Simulation summary

Q: What does DFT-r2SCAN give for IrPt2Ga8 (space group C2/m) (remark: metallic, and in good metals electrons carry most of the heat)?
A: The bulk over shear modulus is 2.35, the longitudinal sound speed is 4.10 km/s, the transverse sound speed is 2.14 km/s, the mean sound speed is 2.39 km/s, the Debye temperature is 280 K and the minimum lattice thermal conductivity is 0.72 W/(m K).

Task: estimate the r²SCAN+rVV10 result for Nd2(XeF2)5(AsF6)6 (space group C2/m).
Answer: bulk over shear modulus 2.70, longitudinal sound speed 2.58 km/s, transverse sound speed 1.29 km/s, mean sound speed 1.44 km/s, Debye temperature 169 K and minimum lattice thermal conductivity 0.45 W/(m K)